Calculated properties

Task: estimate the PET-OMat-S+D3(BJ) (machine-learned potential) result for Cu₂Ba₂TeSe₂ [P1̄].
Answer: volume 27.5 Å³ per atom

Task: estimate the r²SCAN result for NbZr₅B₄C [C2/m].
Answer: volume 15.0 Å³ per atom